formula	system	functional	remark	result
non-crystalline InGaZnO₄	Ga atom (neighbours O at 1.84, 1.84 and 1.87 Å; nearest metal Zn at 2.85 Å; 1.67 Å from the defect) with the most spin in its sphere at an O vacancy (charge +1; the missing O was bonded to 1 In, 1 Ga and 1 Zn; nearest metals Ga at 1.7 Å, Zn at 2.1 Å, In at 2.2 Å, Zn at 2.8 Å and Zn at 3.0 Å)	DFT-r2SCAN	a learned potential made the glass; this form is never the stable one in HSE06	net s spin on the atom (in its PAW sphere) 0.085 electrons; net p spin on the atom (in its PAW sphere) 0.104 electrons; net d spin on the atom (in its PAW sphere) 0.007 electrons
amorphous InGaZnO_x (In/Ga/Zn molar ratio 1/1/4)	Zn atom (neighbours O at 1.96, 1.97, 1.99 and 2.06 Å; nearest metal Zn at 3.03 Å; 4.07 Å from the defect) at an O vacancy (charge +1; the missing O was bonded to 1 In, 1 Ga and 1 Zn; nearest metals In at 1.9 Å, Zn at 2.2 Å, Ga at 2.8 Å, Zn at 3.1 Å and Zn at 3.3 Å)	LAK on r2SCAN geometries	a learned potential made the glass; it may ionize in a larger cell; this form is never the stable one in HSE06	net s spin on the atom (in its PAW sphere) 0.004 electrons; net p spin on the atom (in its PAW sphere) 0.002 electrons; net d spin on the atom (in its PAW sphere) -0.001 electrons
amorphous Ga-Zn-O with Ga:Zn = 1:5	Zn atom (neighbours O at 1.90, 1.93 and 2.00 Å; nearest metal Zn at 2.62 Å; 1.88 Å from the defect) at an O vacancy holding one H (charge 0; as H on metal; the missing O was bonded to 4 Zn; nearest metals Zn at 1.9 Å, Zn at 1.9 Å, Zn at 1.9 Å, Zn at 2.7 Å and Zn at 2.9 Å)	DFT-r2SCAN	a learned potential made the glass; it may ionize in a larger cell; this form is never the stable one in HSE06	net s spin on the atom (in its PAW sphere) 0.049 electrons; net p spin on the atom (in its PAW sphere) 0.050 electrons; net d spin on the atom (in its PAW sphere) 0.014 electrons
amorphous InGaZnO_x (In/Ga/Zn molar ratio 3/1/2)	O atom (neighbours Zn at 1.95 Å (which has 4 O), Ga at 2.14 Å (5 O), In at 2.19 Å (6 O), In at 2.24 Å (6 O); H at 2.24 Å; 2.24 Å from the defect) at interstitial H (charge 0; as H on metal; nearest metals Zn at 1.7 Å, In at 2.6 Å, In at 2.7 Å, Zn at 3.0 Å and Ga at 3.0 Å)	HSE06 on r2SCAN geometries	a learned potential made the glass; the structure isn't a minimum in HSE06; this form is never the stable one in HSE06	net s spin on the atom (in its PAW sphere) 0.005 electrons; net p spin on the atom (in its PAW sphere) 0.083 electrons
amorphous In-Zn-O with In:Zn = 1:1	In atom (neighbours O at 2.03, 2.09, 2.12, 2.18 and 2.32 Å; nearest metal Zn at 3.11 Å; 3.28 Å from the defect) at interstitial H (charge 0; as H on metal; nearest metals Zn at 1.7 Å, Zn at 1.8 Å, In at 2.4 Å, Zn at 3.2 Å and In at 3.3 Å)	HSE06 on r2SCAN geometries	a learned potential made the glass; the structure isn't a minimum in HSE06; this form is never the stable one in HSE06	net s spin on the atom (in its PAW sphere) -0.002 electrons; net p spin on the atom (in its PAW sphere) -0.001 electrons; net d spin on the atom (in its PAW sphere) 0.000 electrons
amorphous Ga-Zn-O with Ga:Zn = 1:1	O atom (neighbours Ga at 1.83 Å (which has 3 O), Ga at 2.01 Å (5 O), Ga at 2.01 Å (5 O); 2.84 Å from the defect) at an O vacancy (charge +1; the missing O was bonded to 1 Ga and 2 Zn; nearest metals Ga at 1.6 Å, Zn at 1.8 Å, Zn at 2.3 Å, Ga at 3.1 Å and Ga at 3.5 Å)	DFT-r2SCAN	a learned potential made the glass; this form is never the stable one in HSE06	net s spin on the atom (in its PAW sphere) 0.003 electrons; net p spin on the atom (in its PAW sphere) 0.047 electrons
amorphous In-Ga-O with In:Ga = 1:1	In atom (neighbours O at 2.08, 2.08, 2.10, 2.10 and 2.19 Å; nearest metal Ga at 2.93 Å; 4.74 Å from the defect) at an O vacancy (charge +1; the missing O was bonded to 1 In and 2 Ga; nearest metals Ga at 1.7 Å, In at 1.9 Å, Ga at 2.6 Å, Ga at 3.3 Å and In at 3.4 Å)	LAK on r2SCAN geometries	a learned potential made the glass; this form is never the stable one in HSE06	net s spin on the atom (in its PAW sphere) 0.001 electrons; net p spin on the atom (in its PAW sphere) 0.002 electrons; net d spin on the atom (in its PAW sphere) 0.001 electrons
amorphous InGaZnO_x (In/Ga/Zn molar ratio 1/2/1)	In atom (neighbours O at 2.10, 2.11, 2.14, 2.19 and 2.21 Å; nearest metal Ga at 3.02 Å; 6.35 Å from the defect) at interstitial H (charge 0; as H on metal; nearest metals Zn at 1.7 Å, Zn at 2.6 Å, Ga at 2.9 Å, Ga at 3.2 Å and Zn at 3.3 Å)	HSE06 on r2SCAN geometries	a learned potential made the glass; the structure isn't a minimum in HSE06; this form is never the stable one in HSE06	net s spin on the atom (in its PAW sphere) 0.000 electrons; net p spin on the atom (in its PAW sphere) 0.001 electrons; net d spin on the atom (in its PAW sphere) 0.000 electrons
amorphous InGaZnO_x (In/Ga/Zn molar ratio 2/1/3)	In atom (neighbours O at 2.06, 2.06, 2.12, 2.19 and 2.34 Å; nearest metal Ga at 2.93 Å; 2.27 Å from the defect) at an O vacancy (charge +1; the missing O was bonded to 2 In, 1 Ga and 1 Zn; nearest metals Ga at 1.8 Å, In at 2.3 Å, In at 2.4 Å, Zn at 2.5 Å and Ga at 3.2 Å)	DFT-r2SCAN	a learned potential made the glass; it may ionize in a larger cell; this form is never the stable one in HSE06	net s spin on the atom (in its PAW sphere) 0.012 electrons; net p spin on the atom (in its PAW sphere) 0.009 electrons; net d spin on the atom (in its PAW sphere) 0.005 electrons
amorphous Ga-Zn-O with Ga:Zn = 5:1	Ga atom (neighbours O at 1.82, 1.86 and 1.93 Å; nearest metal Ga at 3.13 Å; 1.81 Å from the defect) with the most spin in its sphere at an O vacancy (charge +1; the missing O was bonded to 3 Ga; nearest metals Ga at 1.8 Å, Ga at 2.0 Å, Ga at 2.3 Å, Ga at 3.2 Å and Ga at 3.7 Å)	DFT-r2SCAN	a learned potential made the glass; this form is never the stable one in HSE06	net s spin on the atom (in its PAW sphere) 0.121 electrons; net p spin on the atom (in its PAW sphere) 0.112 electrons; net d spin on the atom (in its PAW sphere) 0.005 electrons